Calculated properties

crystal	space group	system	method	remark	result
GaCu8Y3	Cm	tantalum dopant on an yttrium site (next to 12 Cu, 1 Ga and 3 Y), substituted fraction x = 1/9	BEEF-vdW	doubtful: it includes the strain energy of another functional's geometry	substitution energy 2.0 eV
CuNiSr2Sb2	P-6m2	-	optPBE-vdW	doubtful	density of states within about 0.4 eV of the Fermi level 0.436 states/eV per atom
AgCrTe2	R-3m	(10-10) surface, 4.5 Å film	MS1	-	net magnetic moment 0.8 μB/atom
PdNi2Se2	C2/m	neutral Pd vacancy (site 1 of 3), 40-atom cell	r²SCAN	-	density of states within about 0.4 eV of the Fermi level 0.753 states/eV per atom
MnNi5	Cmmm	(010) surface, 5.2 Å film	HSE	-	density of states within about 0.2 eV of the Fermi level 0.225 states/eV per atom; spin polarisation near the Fermi level 0.15 %; largest spin moment on one atom 3.779 μB
NiCu2Sn4	C2/m	-	LDA	-	density of states within about 0.2 eV of the Fermi level 0.354 states/eV per atom
NbVFe2	P4/mmm	neutral Nb vacancy, 32-atom cell, from the pure elements	r²SCAN	doubtful	formation energy 3.0 eV
PdMn2Hf3(110)	P4/mmm	4.5 Å thick	GGA-PBEsol	-	surface energy 2.1 J/m2
Al2La3I2	P-1	neutral aluminum vacancy (9-fold site), 28-atom cell, μ_i = μ_i(pure element)	r²SCAN	-	formation energy 2.7 eV
Ag2Nb3(110)	I4/mmm	9.5 Å thick	r²SCAN+D3(BJ)	-	density of states within about 0.2 eV of the Fermi level 0.651 states/eV per atom
MoNb2Zr3N6	P-6m2	neutral nitrogen vacancy (site 2 of 3), calculated in a cell of 48 atoms	r²SCAN+SOC	-	density of states within about 0.4 eV of the Fermi level 0.439 states/eV per atom
diniobium carbide	P-3m1	lead dopant on a niobium site, substituted fraction x = 1/18	vdW-DF3-opt1	-	density of states within about 0.4 eV of the Fermi level 0.464 states/eV per atom
Mg2V2O7	C2/m	neutral O vacancy (4-fold site), 33-atom cell, from the pure elements	LAK	doubtful: it includes the strain energy of another functional's geometry	formation energy 4.3 eV
Mg2CdS2Se	Cmc21	-	optB86b-vdW	doubtful: it includes the strain energy of another functional's geometry	formation energy -1.2 eV/atom
CdZn3S2Se2	Cm	(010) surface, 4.0 Å film	GGA-PBEsol	-	theoretical smallest direct gap 2.415 eV
Mo3WSe4Te4	Cm	free-standing 2D crystal, 2-layer slab	r²SCAN+D3(BJ)	-	theoretical band gap 0.8 eV
AlPtRh2	I-4m2	indium dopant on an aluminum site, substituted fraction x = 1/8	BEEF-vdW	-	density of states within about 0.4 eV of the Fermi level 1.017 states/eV per atom
Bi2CuTi4(101)	I4/mcm	6.5 Å thick	HSE	-	theoretical band gap 0.0 eV
Sr4O3F2	C2/m	-	r²SCAN	-	volume 19 Å³/atom
yttrium(III) selenide(001)	Fddd	18.1 Å thick	LDA	-	electron affinity 4.0 eV
AlGa5P2As4	P3m1	-	DD-r²SCANH	-	theoretical widest gap near the Fermi level 1.647 eV; theoretical gap between filled and empty levels 1.647 eV
BiCdBaF(100)	P4/nmm	6.9 Å thick	GAM	-	ionization energy 2.8 eV
InNi2La	Pmma	mercury dopant on an indium site, substituted fraction x = 1/8	r²SCAN+rVV10	-	density of states within about 0.4 eV of the Fermi level 0.645 states/eV per atom
La2SeS	P4/mmm	P substituting for S, 1 in 8	GGA-PBEsol	-	density of states within about 0.4 eV of the Fermi level 0.564 states/eV per atom
PdCo4Mn(110)	P2/m	4.4 Å thick	HSE	-	density of states within about 0.2 eV of the Fermi level 0.171 states/eV per atom; largest spin moment on one atom 4.248 μB
Fe8MoHf3	Cm	neutral iron vacancy (site 2 of 4), calculated in a cell of 36 atoms	GGA-PBEsol	-	density of states within about 0.4 eV of the Fermi level 1.227 states/eV per atom; spin polarisation near the Fermi level -4.97 %; net spin moment of the cell 29.06 μB; largest spin moment on one atom 1.655 μB
Al3Ag2	P-3m1	-	HSE	-	theoretical band gap 0.0 eV
InAgMgSe2S	Cm	-	PET-OMat-S (machine-learned potential)	-	bulk modulus 46 GPa
BaLaRu2Ge2	P4mm	-	r²SCAN	-	lattice constant a 4.350 Å; lattice constant c 7.882 Å
ordered TiIn0.8Al0.2(101)	P4/mmm	5.8 Å thick	GGA-PBEsol	-	surface energy 1.8 J/m2
CrTl2NaCl6(11-20)	P-3m1	6.9 Å thick	HSE	-	net magnetic moment 0.3 μB/atom
CuCo4Se8	F-43m	-	GGA-PBEsol	-	lowest optical phonon at the zone centre (negative if imaginary) 79.79 cm⁻¹